Si (Fd-3m), (111) cleavage through a layer of interstitial F, Γ_F = 1.95 nm⁻² (1 per 4 primitive 2D cells), cell charge q = 0, cleaved between atomic planes spaced by 2.36 Å; PBEsol on rescaled r2SCAN geometries (remark: not checked against measurements); change in unrelaxed cleavage energy per F atom with respect to the pristine crystal: -2.55 eV; ideal cleavage strength (rigid separation, estimated at the opening where the r2SCAN stress peaks): 16.9 GPa; relative shift of the maximum traction from the pure-crystal value, estimated at the opening of maximum traction in r2SCAN: -20.8 %